DFT results

1. Ti3Ag2 (I4/mmm): DFT (r2SCAN) Ti–Ag nearest-neighbor distance 2.79 angstrom, first-neighbor distance r(Ti–Ti) 2.84 angstrom
2. Y2Ni2GaAl (Pm): DFT (r2SCAN) Ni–Al nearest-neighbor distance 2.49 angstrom, Ni–Ga nearest-neighbor distance 2.54 angstrom, Y–Ni nearest-neighbor distance 2.82 angstrom
3. LaAg7Zn5 (Imm2): DFT (r2SCAN) first-neighbor distance r(Zn–Zn) 2.58 angstrom, Ag–Zn nearest-neighbor distance 2.68 angstrom, first-neighbor distance r(Ag–Ag) 2.78 angstrom, La–Ag nearest-neighbor distance 3.26 angstrom
4. Cs2KYbF6 (Fm-3m): DFT (r2SCAN) Yb–F nearest-neighbor distance 2.14 angstrom, K–F nearest-neighbor distance 2.55 angstrom, Cs–F nearest-neighbor distance 3.32 angstrom